| Crystal | Space group | Case | Functional | Result |
|---|---|---|---|---|
| AgCdGaTe<sub>3</sub> | C222<sub>1</sub>, orthorhombic | - | G0W0 with spin-orbit coupling | calculated bandgap 1.06 eV |
| Sr2Pd3As3 | Cmcm | (001) surface | r2SCAN | E<sub>vac</sub> − E<sub>F</sub> 1.91 eV |
| Fe2P-type Pt<sub>2</sub>Ge | - | compare: structure | LDA | LDA equilibrium volume 14.92 Å3/atom; LDA formation energy -0.368 eV/atom |
| Cu<sub>3</sub>Ru<sub>4</sub>O<sub>12</sub> | Im-3, cubic | - | r2SCAN | volume per atom 10.4 Å3/atom |